DFT results

compound  system  method  remark  integrated s spin density within the atom's PAW sphere [electrons]  atomic p spin population (PAW sphere) [electrons]  d component of the site-projected spin magnetisation (PAW sphere) [electrons]
non-crystalline InGaZnO₄  In atom (neighbours O at 2.03, 2.07, 2.09, 2.25 and 2.34 Å; nearest metal Ga at 3.22 Å; 5.47 Å from the defect) at an O vacancy holding one H (charge 0; as H on metal; the missing O was bonded to 1 Ga and 2 Zn; nearest metals Ga at 1.7 Å, Zn at 2.1 Å, In at 2.6 Å, Zn at 3.0 Å and Zn at 3.4 Å)  LAK on r2SCAN geometries  a learned potential made the glass; this form is never the stable one in HSE06  0.004  0.002  0.000